Computed values

Task: estimate the r2SCAN result for an O atom (bonded to 4 In at 2.10 to 2.55 Å) in amorphous indium gallium zinc oxide with an atomic ratio of In:Ga:Zn = 5:1:3 (pristine structure from quench run 5) (remark: such values missed their lab check; a learned potential made the glass).
Answer: quadrupole coupling C_Q of ¹⁷O 3.94 MHz and field-gradient asymmetry η 0.89

Q: What does r2SCAN-D4//ωB97X-D3(BJ) give for the reactant complex (RC) of the protolysis RhH2Cl(g) + H2(g) → RhH3(g) + HCl(g) (singlet state) (remark: not checked against measurements)?
A: The enthalpy at 298 K relative to the separated reactants is -116.3 kJ/mol.

Task: estimate the harmonic transition-state theory on optB88-vdW//rev-vdW-DF2 result for the dissociation of Ni(PF3)4* into Ni(PF3)3* and PF3* on the Al/Ni-terminated NiAl(110) surface precovered with 21.9 Ni atoms per nm² (in-plane cell area 1.64 nm²) (remark: the same calculation in rev-vdW-DF2 missed its lab check on clean surfaces' barriers; the program warned about an electronic state; only an estimate, as no saddle converged; may be too fast, as any rise to the separated fragments isn't counted; further bonds break past the saddle).
Answer: log10 of the forward rate constant in s⁻¹ (200 °C) 7.4, log10 of the forward rate constant in s⁻¹ (300 °C) 8.0, log10 of the forward rate constant in s⁻¹ (400 °C) 8.4 and log10 of the reaction probability per collision from the gas (300 °C) -2.8

Task: estimate the r2SCAN result for an O atom (bonded to 2 In and 1 Ga; 3.58 Å from the defect) at an O vacancy (charge +2; the missing O was bonded to 1 In and 2 Ga; nearest metals Ga at 1.7 Å, In at 2.4 Å, Ga at 2.9 Å, Ga at 3.0 Å and In at 3.4 Å) in amorphous In-Ga-Zn oxide (In:Ga:Zn = 3:2:1) (remark: such values missed their lab check; a learned potential made the glass; includes a lasting rearrangement of the glass).
Answer: quadrupole coupling C_Q of ¹⁷O 5.95 MHz and field-gradient asymmetry η 0.26

Q: What does RPBE//r2SCAN+rVV10 give for the ligand transfer F* + Hacac → acac* + HF, which hands acac to a top In atom (originally bonded to 3 O and 3 F) on fluorinated bixbyite In2O3(111), with 3.4 F per nm² (1.78 nm² cell) (remark: not checked against measurements; the reagent may bind far more strongly at the surface's O)?
A: The adsorption energy before reaction (negative if bound) is 0.29 eV.

Q: What does HSE06 give for interstitial H at the (101) twin boundary in monoclinic HfO2 (charge +1, one solute atom per 0.82 nm²) (remark: not checked against measurements; no finite-size charge correction)?
A: The segregation energy from an interstitial site in bulk HfO2 (negative if bound) (most stable site) is -0.17 eV.

Q: What does r2SCAN give for Cu_Ga in Ga1 P1 (M_tot = 1 μ_B at q = -1, M_tot = 0 μ_B at q = -2) (remark: such energies were too low in their lab check)?
A: The vertical emission energy if radiative (electron capture at charge -1) is 1.09 eV, the vertical photoionization energy (electron release from charge -2) is 1.29 eV, the vertical emission energy if radiative (hole capture at charge -2) is 0.56 eV and the vertical photoionization energy (hole release from charge -1) is 0.76 eV.

Task: estimate the ωB97M-V/SMD//B3LYP-D4 result for the aqueous cleavage of the Ge-H bond of GeH2(SiH3)-H (a cluster model of SiGe) by OH⁻ with N(CH3)4⁺ (3 further explicit waters, etchant at 1 mol/L, its parts already together, direct path with no adduct) (remark: this method missed its lab check; no saddle was found, so a constrained structure stands in for it).
Answer: electronic energy of the first transition state relative to the separated reactants (Ge-O forms and Ge-H breaks) 74.2 kJ/mol

Q: What does LC-ωPBE-D3(BJ)/SMD//B3LYP-D4 give for aqueous Sc-O scission with the HF/H3O⁺ pair as the etchant (Sc(OH)F(H2O)-OSc(OH)2(H2O) cluster for Sc2O3) (microsolvated by 3 additional H2O, c(preassociated etchant) = 1 mol/L, entering ligand first adds to the metal center) (remark: this method missed its lab check; the change with temperature is unreliable; another path, with a much lower barrier, may be taken instead; the metal has fewer neighbors than in many solids, so may react far more easily than its film; the metal may hold too few waters; ωB97M-V's barriers on metals are below measured ones; forms with a further bridge, which can be much lower, were left out)?
A: The log10 of the Eyring rate per bond in s⁻¹ (80 °C, 1 mol/L of preassociated etchant) is 6.4.

Task: estimate the one-shot HSE06 on r2SCAN+rVV10 orbitals and geometries result for a free-standing (100) film of 6 cation layers cut from polar orthorhombic (Pca21) HfO2 (polar axis c, 1×2 cell, bare, doped with 1 Al for Hf and 1 F for O per 51 Å² cell, dopants in the second cation layer) (remark: not checked against measurements; includes a lasting rearrangement of the host; the k-mesh can miss a band edge).
Answer: ionisation energy (face near the dopants) 8.86 eV, ionisation energy (far face) 8.45 eV, electron affinity (face near the dopants) 3.31 eV, electron affinity (far face) 2.89 eV and calculated band gap (counting any surface states) 5.55 eV

Q: What does HSE06 on r2SCAN geometries give for a Zn atom (bonded to 5 O at 1.92 to 2.33 Å) in amorphous Ga-Zn mixed oxide with a molar Ga-to-Zn ratio of 2:1 (pristine structure from quench run 7) (remark: such values missed their lab check; a learned potential made the glass)?
A: The quadrupole coupling C_Q of ⁶⁷Zn is 27.1 MHz.

Task: estimate the PBE0-D3(BJ)//ωB97X-D3(BJ) result for the gas-phase oxidative addition W(CO)5 + CH3OH → WH(CH3O)(CO)5 (remark: the same calculation in ωB97M-V missed its lab check on transition metals' reaction enthalpies; the path may end in a higher isomer of the product).
Answer: reaction enthalpy at 298 K -13.2 kJ/mol

Q: What does r2SCAN give for Au_In in Al3 In1 P4 (#215) (ordered alloy) (remark: this charge state isn't settled)?
A: The distance from the Au atom to its nearest neighbour, P (charge 0) is 2.41 Å and the displacement of the Au atom from the lattice site (charge 0) is 0.13 Å.

Task: estimate the ωB97M-V//ωB97X-D3(BJ) result for gaseous Co(Si(OH)3)Cp (remark: a ground state's spin is unsure).
Answer: ground-state spin multiplicity 4

Task: estimate the rev-vdW-DF2 result for the reaction Rh(cod)(Cp)* → Rh(cyclo[CH2CH2CHCHCH2CHCHCH])(Cp)* + H* on Rh(100) (cod: 1,5-cyclooctadiene) (remark: this method missed its lab check).
Answer: activation barrier from the adsorbed reactant 1.06 eV and energy of the transition state relative to the gas-phase reactant -0.91 eV

Task: estimate the ωB97M-V/SMD//B3LYP-D4 result for the aqueous cleavage of the Si-O bond of Si(OH)3-OTi(OH)3 (a cluster model of a silicate of Ti) by acid hydrolysis with H3O⁺ (3 further explicit waters, etchant at 1 mol/L, associative path) (remark: this method missed its lab check; the metal has fewer neighbors than in many solids, so may react far more easily than its film; the metal may hold too few waters; forms with a further bridge, which can be much lower, were left out).
Answer: gas-phase electronic part of the Gibbs energy barrier at 25 °C 94.7 kJ/mol, continuum solvation part of the Gibbs energy barrier at 25 °C -39.6 kJ/mol, zero-point part of the Gibbs energy barrier at 25 °C -9.7 kJ/mol, thermal enthalpy part of the Gibbs energy barrier at 25 °C -6.4 kJ/mol and entropic (-TΔS) part of the Gibbs energy barrier at 25 °C 14.6 kJ/mol

Q: What does PBEsol give for the band of the symmetric C-H stretch of CH3 bonded to Si (3 modes per cell) at the reacting site after the step O-H* + SiMe3(NMe2) → O-SiMe3* + HNMe2 on α-quartz SiO2(10-10) (7.6 vicinal silanols nm⁻²) (in-plane cell area of 1.3 nm²) (remark: the product may have lower forms)?
A: The mean length of the stretching bonds is 1.104 Å.

Task: estimate the HSE06 result for an O vacancy near the interface of Hf0.5Zr0.5O2/SiO2 on the Si(001) substrate (2.2 Å into amorphous SiO2 from interface 4, the lower (001) face of Si against SiO2, site bonded to 2 Si) (remark: one site in one model; this method missed its lab check).
Answer: isotropic Si-29 hyperfine coupling of the atom with the most spin (charge state +1) -1209.6 MHz

Task: estimate the r2SCAN+rVV10 result for the etch step (*Si)2(*SiCl)CCl + Cl(g) → (*Si)(*SiCl)CCl2 + *Si• (Cl• breaking the C-Si back bond, from the C side; C in place of the reacting Si atom) on Si(100)-(2×1), with one Cl on each dimer atom (1.18 nm² cell) (remark: without the halogen atom's spin-orbit coupling).
Answer: zero-point correction to the adsorption energy before reaction 0 eV

Q: What does r2SCAN molecular dynamics give for a lattice W atom given an initial recoil energy in Se2 W1 (2H stacking, CN = 6 (Se), N = 150 atoms, T = 0 K, lattice from r2SCAN+rVV10, recoil tilted ~3° from [0001], 48° from the vector to a bonded atom, impact parameter b = 0.2 Å for the Se 4.9 Å downrange) (remark: not checked against measurements)?
A: The threshold displacement energy (for any lasting damage) is 16.4 eV and the threshold displacement energy (for a Frenkel pair, not necessarily of the struck atom) is 16.4 eV.

Q: What does optB88-vdW on rev-vdW-DF2 geometries give for an ordered monolayer of the thiol C6H6S (R-SH → RS* + H*, R = phenyl, H* on a surface anion) on bare tetragonal SrTiO3(001), SrO-ended (2.2 × 10¹⁴ molecules/cm², 2 per cell) (remark: this kind of calculation missed its lab check; such changes were mostly too negative)?
A: The change in work function on coating (the step in the vacuum level, with no band bending) is 2.32 eV.

Q: What does HSE06 on r2SCAN geometries give for an In atom (with a share of the trapped electrons; neighbours O at 2.14, 2.20 and 2.21 Å; nearest metal Zn at 2.57 Å; 1.72 Å from the defect) at an O vacancy holding one H (charge -1; as H on metal; the missing O was bonded to 1 In, 1 Ga and 2 Zn; nearest metals In at 1.7 Å, Zn at 2.1 Å, Zn at 2.2 Å, Ga at 2.6 Å and Ga at 3.5 Å) in amorphous indium gallium zinc oxide with an atomic ratio of In:Ga:Zn = 1:1:2 (remark: such values missed their lab check, which had only other elements; a learned potential made the glass; metals trap two of the electrons, and in HSE06 such forms are almost never as stable as charge +1)?
A: The quadrupole coupling C_Q of ¹¹⁵In is -415 MHz and the field-gradient asymmetry η is 0.58.

Q: What does PBEsol on r2SCAN geometries give for dissolved Sb in NiSi2 (Fm-3m) (rich limits set by the pure elements or spontaneous vacancies, ignoring other compounds) (remark: not checked against measurements)?
A: The equilibrium activation energy of diffusion as an interstitial, from its most stable site (Ni-rich) is 5.93 eV and the equilibrium activation energy of diffusion as an interstitial, from its most stable site (Si-rich) is 5.25 eV.

Q: What does r2SCAN+rVV10 give for monoclinic-phase HfO2 (P21/c) with 6.25% of anion sites occupied by S (Hf32O60S4 supercell, zero stress) (remark: not checked against measurements)?
A: The energy relative to the polar Pca21 phase is -65.6 meV per formula unit.